DFT results

We ran HSE06 on r2SCAN geometries on an O atom (bonded to 1 In, 1 Ga and 1 Zn; 2.89 Å from the defect) at an O vacancy holding one H (charge -1; as H on metal; the missing O was bonded to 2 In and 1 Ga; nearest metals Ga at 1.8 Å, In at 2.2 Å, Zn at 2.7 Å, Ga at 3.0 Å and In at 3.2 Å) in InGaZnO₄ (amorphous, low density, 4.75 g/cm³) (remark: such values missed their lab check; a learned potential made the glass; it may ionize in a larger cell; metals trap two of the electrons, and in HSE06 such forms are almost never as stable as charge +1) and found that its C_Q (e²qQ/h) of ¹⁷O is -3.50 MHz.